Simulation summary

ordered LiSr0.5Ca0.5H3 in P4/mmm
functional: r2SCAN+rVV10
V/N: 10.1 Å³ per atom

Ba5Mn6C2P6 in I4/mmm
functional: r2SCAN meta-GGA
ΔHf: -0.84 eV/atom

CsAuSe in Cmcm
functional: GW (G0W0@HSE06)
calculated bandgap energy: 3.52 eV

Cs2NiAs2 in Cmcm
functional: r2SCAN meta-GGA
calculated bandgap energy: 0.00 eV

GdNbN2S in P3m1
functional: DFT (PBE)
density: 6.75 g/cm3
energy above the convex hull of competing phases: 105 meV atom⁻¹
cohesive energy per atom: 6.17 eV/atom

CuNiMnO4 in Imma
functional: r2SCAN meta-GGA
density: 5.77 g/cm3
cohesive energy per atom: 4.73 eV/atom
density of states at the Fermi energy: 0.28 per eV per atom

Li2SiO3 in Cmc2_1
functional: r2SCAN meta-GGA
modulus of rigidity: 55.2 GPa
Young's modulus: 135 GPa

CuCo2O3 in R-3m
functional: r2SCAN+U
ΔHf: -1.03 eV/atom